First-principles data

| Formula | Space group | Case | experimental value | Method | Remark | ρ(300 K) [μΩ-cm] |
|---|---|---|---|---|---|---|
| NiGaAs | F4̄3m, no. 216 | - | - | PBEsol | - | 15.3 |
| NbO | Pm-3m | at 7.5 GPa | NbO (Pm-3m) at ambient pressure: resistivity = 20 μΩ cm (300 K, approximate, NbOx with x 0.98 to 1.02) | PBEsol | - | 13.2 |
| Hf₃NbAl₂ | P3̄m1, no. 164 | - | - | PBEsol | - | 93.0 |
| Mo2C | Pnnm | on the lattice of Nb2C | unstrained Mo2C (phase not stated): resistivity = 71 μΩ cm | PBEsol | - | 34.0 |
| V₆PtCd | Pm3̄, no. 200 | - | - | r2SCAN | doubtful | 140.7 |
| hcp Rh | P63/mmc | - | Rh (Fm-3m): resistivity = 4.5 μΩ cm (electrical conductivity) | r2SCAN | - | 9.3 |
| Hf₂Zr₃In | P4/mmm, no. 123 | - | - | r2SCAN | - | 57.8 |
| Nb₄WC₂N₃ | P6̄m2, no. 187 | - | - | PBEsol | - | 25.7 |
| SrCuIn2Ge | I4mm | - | - | r2SCAN | - | 13.6 |
| BaAl₂AuZn | I4mm, no. 107 | - | - | PBEsol | - | 26.0 |
| Ti₄AuAsC₂ | P6̄m2, no. 187 | - | - | r2SCAN | - | 62.6 |
| Hf₃CN₂ | P6̄2m, no. 189 | on the lattice of Nb3CN2 | - | r2SCAN | - | 56.0 |
| ZrZnAl2 | P4/mmm | - | - | PBEsol | - | 6.4 |
| SrCu₂P₄ | I4/mmm, no. 139 | - | - | r2SCAN | - | 67.1 |
| YScSi | P4/nmm, no. 129 | - | - | r2SCAN | - | 69.3 |
| HfPtPdCu | I-4m2 | - | - | PBEsol | - | 9.7 |
| La₂CuNi₂ | Immm, no. 71 | - | - | r2SCAN | - | 76.2 |
| ZrCuZn₂ | F4̄3m, no. 216 | on the lattice of ZrAuZn2 | - | PBEsol | doubtful | 28.7 |
| Cu6SnSb | Fm-3m | on the lattice of Rh6SnSb | - | PBEsol | - | 10.4 |
| LiCu₃ | Pmm2, no. 25 | - | - | PBEsol | - | 4.2 |
| La₂CuC | Immm, no. 71 | - | - | PBEsol | - | 47.4 |
| WMo₂C₃ | Amm2, no. 38 | - | - | r2SCAN | - | 10.7 |
| Ta₂AgAl | I4/mmm, no. 139 | - | - | PBEsol | - | 14.6 |
| WMo | P42/mmc | - | - | r2SCAN | - | 16.7 |